Simulation summary

Compound	System	Functional	Remark	Initial-state O 1s core-level binding energy shift relative to the O average in the defect-free film [eV]	O 1s binding energy shift in the initial-state approximation, relative to the same atom without the defect [eV]
reduced-density amorphous InGaZnO$_{4}$ (ρ = 5.53 g cm⁻³)	O atom (bonded to 1 In, 1 Ga and 1 Zn; 2.96 Å from the defect) at an O vacancy (charge 0; the missing O was bonded to 2 In, 1 Ga and 1 Zn; nearest metals Ga at 1.4 Å, Zn at 1.6 Å, In at 2.5 Å, In at 2.9 Å and Ga at 3.1 Å)	DFT (r2SCAN)	not checked against measurements; a learned potential made the glass; with the core hole its sign may differ	-0.10	0.14